scandium niobium carbide (ScNbC2) (space group P63/mmc, #194) by r2SCAN meta-GGA -> mean net atomic charge of Sc from Bader analysis 1.70 e, mean net atomic charge of Nb from Bader analysis 1.83 e, mean net atomic charge of C from Bader analysis -1.76 e
Mg3Zr2 intermetallic (space group R-3m, #166) by r2SCAN meta-GGA -> Zr 4d projected DOS at the Fermi level (states/eV per Zr atom) 0.86
vanadium rhodium carbide (V2RhC) (space group R-3m, #166) by r2SCAN meta-GGA -> electric field gradient (EFG) V_zz at carbon nuclei 0.10 ×10²¹ V/m², C quadrupolar asymmetry parameter η_Q 0.00
Na6AtBr5 (space group C2/m, #12) by r2SCAN+rVV10 -> splitting of the top two valence bands 0.01 eV
FeCo3 intermetallic (space group P2/m, #10) by r2SCAN meta-GGA -> stiffness coefficient c46 -32.9 GPa
Hf3Pd2Zn3 (space group P-62m) by r2SCAN meta-GGA -> Hf 5d projected DOS at the Fermi level (states/eV per Hf atom) 1.17, Pd 4d projected DOS at the Fermi level (states/eV per Pd atom) 0.19, Zn 3d projected DOS at the Fermi level (states/eV per Zn atom) 0.016
strontium rhodium tantalum oxide (Sr8Rh3TaO16) (space group I-4, #82) by r2SCAN meta-GGA -> logarithmic derivative of the magnetic moment with respect to volume 0.26, B 138 GPa
nickel zirconium telluride (NiZrTe2) (space group Cmce, #64) by r2SCAN+rVV10 -> unscreened Drude ħω_p 1.78 eV, lowest unscreened intraband plasma energy over electric-field directions 1.15 eV, energy of the lowest-lying plasmon 17.43 eV, solar absorptance α_s (opaque) 60 %, visible light transmission (VLT) through a 10 nm film 43 %, hyperbolic spectral bandwidth Δ(ħω) 0.00 eV